When Al0.82Zr0.18Ox glass is calculated with DFT-r2SCAN (remark: a learned potential made the glass), the low-frequency dielectric constant is 12.2.

We ran DFT-r2SCAN on Hf0.59Y0.35Ti0.06O1.82 glass (remark: a learned potential made the glass) and found that its low-frequency dielectric constant is 19.2.

We ran DFT-r2SCAN on silicon-carbon glass (71 at.% Si and 29 at.% C, mass density 2.184 g cm⁻³) (remark: a learned potential made the glass) and found that its low-frequency dielectric constant is 15.8.

We ran DFT-r2SCAN on Zr0.6Ba0.4O1.6 glass (remark: a learned potential made the glass) and found that its low-frequency dielectric constant is 18.7.

When amorphous Ta68Al16Zr16 oxide is calculated with DFT-r2SCAN (remark: a learned potential made the glass), the low-frequency dielectric constant is 17.6.

We ran DFT-r2SCAN on amorphous Hf58Si30Al12 oxynitride with 24% N (remark: a learned potential made the glass) and found that its low-frequency dielectric constant is 13.8.

When amorphous Si93Al7 oxynitride with 48% N is calculated with DFT-r2SCAN (remark: a learned potential made the glass), the low-frequency dielectric constant is 6.08.

We ran DFT-r2SCAN on amorphous Si52N48 at 2.558 g/cm³ (remark: a learned potential made the glass) and found that its low-frequency dielectric constant is 9.36.